DFT-PBE run on BiS2 (C2/m), +1.6% uniaxial strain along [100], other dimensions held (remark: doubtful) finished: hole mass (harmonic mean over directions) = 0.399 m_e
hybrid DFT (HSE06) run on rhombohedral Li2O6SbV (R-3, rhombohedral) finished: calculated band gap = 2.9 eV